Simulation summary

r2SCAN-D4//ωB97X-D3(BJ) gives the reaction HfCl2(OH)(g) + e⁻ → HfCl2⁺(g) + OH(g) + 2e⁻ (remark: not checked against measurements) a thermodynamic threshold (T = 0 K) of 13.16 eV.
scalar-relativistic LDA predicts that an isolated H⁰–Sn⁰ atom pair (lowest-energy electronic solution found, vs. two non-interacting atoms) (remark: not checked against measurements) has an interaction potential at an internuclear distance of 1.2 Å of 1.258 eV, an interaction potential at an internuclear distance of 1.3 Å of -0.585 eV and an interaction potential at an internuclear distance of 1.4 Å of -1.751 eV.
r2SCAN+rVV10 predicts that the reaction Si-H* + SiH3(NiPr2) → Si-SiH3* + HNiPr2 (ligand exchange on a hydrogen-ended surface) on Si(111), with one H on each top Si atom (1.15 nm² cell) (remark: not checked against measurements) has an energy change on reactant adsorption (adsorbed minus separated) of -0.41 eV, a reaction energy from separated reactants to separated products of -0.03 eV, a reaction energy from isolated reactants to adsorbed products (before desorption) of -0.30 eV and an energy of desorption of the volatile reaction product of 0.27 eV.
r²SCAN predicts that an O atom (neighbours Ga at 1.84 Å (which has 4 O), Zn at 1.94 Å (4 O), In at 2.06 Å (5 O); 2.64 Å from the defect) at an O vacancy holding one H (charge +1; as H on metal; the missing O was bonded to 1 In and 3 Zn; nearest metals Zn at 1.9 Å, Zn at 1.9 Å, Zn at 2.3 Å, In at 2.4 Å and Ga at 3.6 Å) in amorphous InGaZnO4 cooled from the melt at 270 K/ps (remark: such values missed their lab check; a learned potential made the glass) has a C_Q (e²qQ/h) of ¹⁷O of 6.49 MHz and an electric field gradient asymmetry parameter of 0.41.
HSE06 predicts that the F_{C} defect in carbon [Fd-3m, No. 227] (lowest-energy configuration for each charge state) has a relaxation volume in charge state 0 of 6.9 Å³, a biaxial strain coefficient of the formation energy, (001) plane, tensile strain positive, charge state q = 0 of -358 meV/%, a strain sensitivity of the defect formation energy under [110] uniaxial tensile stress, signed minimum over orientations (q = 0) of -206 meV/% and a dE_f/dε for uniaxial stress ∥ [110] (ε > 0 in tension, q = 0, max. over orientations) of -148 meV/%.
rev-vdW-DF2 gives the (311) surface of PtAl2 [Fm-3m] (outer planes as cut: Pt/Al/Al/Pt at depths of 0.0/0.4/1.3/1.8 Å) (remark: not checked against measurements) a specific surface energy (at mid-range chemical potentials) of 1.89 J/m^2, a specific surface energy (Al-poor limit) of 1.79 J/m^2 and a specific surface energy (Al-rich limit) of 1.99 J/m^2.
r2SCAN+rVV10 gives 3-atom molybdenum cluster on the (111) surface of iridium (minimum-energy configuration found, non-reacted with the surface) (remark: this method missed its lab check) an Eb/n relative to isolated adatoms (positive = attractive) of 0.32 eV, a detachment energy of one atom to an isolated adatom of 1.09 eV, a formation energy per atom with respect to bulk metal of 0.84 eV and an average binding energy per atom of the supported cluster, free-atom reference (positive = bound) of 5.15 eV.
optB88-vdW//rev-vdW-DF2 predicts that the loss of one O atom from adsorbed OBO to the Ru(10-15) surface, leaving BO* and O* (remark: not checked against measurements) has a surface reaction energy ΔE, each adsorbate in its own cell of -0.19 eV.
ωB97M-V//ωB97X-D3(BJ) gives the unimolecular decomposition CoF2(NH2)⁻ → F + CoF(NH2)⁻ in vacuum (remark: not checked against measurements; a structure keeps a stray imaginary mode) a D(0 K) of 4.79 eV.
r2SCAN on r2SCAN+rVV10 geometries gives a C atom (bonded to H, 2 C and Ir; C-C 1.43 to 1.44 Å, C-Ir 2.11 Å; one of 2 alike) of gaseous (1,3-cyclohexadiene)(methylcyclopentadienyl)iridium (Ir(MeCp)(chd)) (one molecule in free space) a C Bader charge (ground state) of -0.18 e and a QTAIM charge of C in the presence of the core hole, including the hole's charge of -1.20 e.
r2SCAN+rVV10 gives one Pt atom on free-standing graphene with a divacancy rebuilt as three pentagons and three heptagons (where it lands) a net atomic charge of Pt from Bader analysis of 0.04 e and a shortest Pt–C interatomic distance of 2.02 Å.
r²SCAN gives an isolated [100] wire in vacuum, 0.48 nm in diameter, of Mo3Al [Pm-3n, No. 223] (modeled as a periodic Al2Mo4 cell of 6 atoms) an average bond length change upon relaxation from the ideal cut of -5.8 % and a greatest width of the nanowire between atomic centres of 3.8 Å.
ωB97M-V/SMD//B3LYP-D4 gives the first intermediate in the aqueous cleavage of the Si-F bond of SiF3-F by HO2⁻ (keeping its O-O bond) (3 further explicit waters, etchant at 1 mol/L, associative path; at this point: adduct) a Si-F Wiberg bond order (bond to the leaving group) of 0.52, an IAO charge on the central Si atom of 2.04 e, an intrinsic atomic orbital (IAO) charge of the departing fluorine of -0.64 e and a Wiberg bond order of the new Si–O bond of 0.64.
optB88-vdW//rev-vdW-DF2 gives the loss of one H atom from adsorbed CH3CCHC(CH2)O to the Mo(110) surface, leaving CH2CCHC(CH2)O* and H* (remark: not checked against measurements) a surface reaction energy ΔE, each adsorbate in its own cell of -0.17 eV.
PBEsol predicts that the Σ13 (320)[001] symmetric tilt grain boundary in rutile TiO2 (remark: not checked against measurements; may depend on the cell's size) has a σGB (grain boundary energy) of 0.974 J/m^2.
rev-vdW-DF2//r2SCAN+rVV10 predicts that OH adsorbed on hydroxylated bixbyite In2O3(111), with 3.4 bridging OH per nm² (undissociated, 0.56 molecules/nm²) (remark: not checked against measurements; a bond of the surface opens) has a binding energy to the surface (negative if bound) of -1.31 eV.
PBEsol on HSE06 geometries predicts that Zr on Si's site in β-Si3N4 [P63/m] (charge -1, spin 1/2, about Cs symmetry, nucleus: Si with 4 N at 1.67 to 1.76 Å, 2.93 Å from the atom with the most spin, mean of 2 alike) (remark: the isotropic part lacks core polarization) has a ²⁹Si isotropic hf coupling (Axx + Ayy + Azz)/3 of -6.08 MHz and a ²⁹Si anisotropic hyperfine parameter b (with A∥ = a + 2b) of -4.69 MHz.
RPBE on r2SCAN+rVV10 geometries predicts that lone scandium atom on a free-standing one-layer 1T-PtSe2 membrane with one missing Se atom in the top face (remark: not checked against measurements; from below, a trap on the path costs more to leave; leaving the opening costs more) has an Ea for penetration of the sheet from above, from the landing site of 1.09 eV and an activation energy for passing through the sheet from below, starting from the landing site of 0.18 eV.
LAK on r2SCAN geometries predicts that a Zn atom (neighbours O at 1.92, 1.93 and 2.05 Å; H at 1.64 Å; nearest metal In at 3.03 Å; 1.64 Å from the defect) at interstitial H (charge -1; as H on metal; nearest metals Zn at 1.6 Å, In at 1.9 Å, In at 3.0 Å, Zn at 3.3 Å and Zn at 3.3 Å) in amorphous InGaZnO_x (In/Ga/Zn molar ratio 2/2/1) (remark: such values missed their lab check; a learned potential made the glass; usually not the lowest form at this charge; includes a lasting rearrangement of the glass) has a nuclear quadrupole coupling constant C_Q of ⁶⁷Zn of 15.8 MHz and an electric field gradient asymmetry parameter of 0.86.
r2SCAN ΔSCF on r2SCAN+rVV10 geometries predicts that a B atom (bonded to 3 F, and to O of the surface) of intact adsorbed BF3 on hydroxylated (-111) surface of monoclinic HfO2 with 2.3 terminal and 2.3 bridging OH groups per nm² (surface coverage 0.76 nm⁻²) (remark: not checked against measurements) has a boron 1s core-electron binding energy shift (ΔCEBE) from B bonded to 3 F in gaseous BF3 of -3.38 eV, an initial-state part of BE(B 1s) − BE(1s of B bonded to 3 F in BF3 gas) of -0.80 eV and a B 1s BE shift due to final-state effects, referenced to B with 3 bonded F neighbors in BF3 vapor of -2.58 eV.
HISS gives an As dangling bond (backed by two Ga and one As) near the interface of Al2O3 on As-terminated GaAs(001) (1.6 Å into the GaAs from interface 2, the lower As-terminated (001) face of GaAs against Al2O3, total charge 0, reaction: As-H → bare As + H in a nearby bond) (remark: one path at one site in one model; a route with other bond changes is lower; the bonds that change differ from those named; not checked against measurements) an activation energy of the forward reaction of 1.45 eV and a reverse barrier of 1.94 eV.
PBEsol + Boltzmann transport with a constant mean free path gives Li2PtGa [F-43m, No. 216] (relaxed using the r2SCAN functional) (remark: the same calculation in r2SCAN missed its lab check; the mean Hall coefficient's sign depends on the scattering that is assumed) an ordinary Hall effect (OHE) coefficient at 295 K (weak field, negative for electrons) of -0.282 ×10⁻¹⁰ m³/C.
RPBE gives Al at the Σ7 (321) symmetric tilt boundary with a [-111] tilt axis in fcc rhodium (areal solute density 1.23 atoms/nm²) (remark: the same calculation in r2SCAN missed its lab check) an impurity segregation energy at its preferred segregation site, relative to its preferred site in bulk rhodium (negative if bound) of -0.14 eV.
r2SCAN+rVV10 gives tetragonal (P42/nmc) HfO2 with Ti on 6.25% of the cation sites (clamped to the polar phase's (111) plane at +2% biaxial strain, in its own lowest orientation, one quasi-random Hf30Ti2O64 cell) (remark: the tetragonal cell is distorted, and is tetragonal only on average) a mean Z* of Ti of 5.17 e, a mean Z* of Hf of 5.23 e and a mean Z* of O of -2.62 e.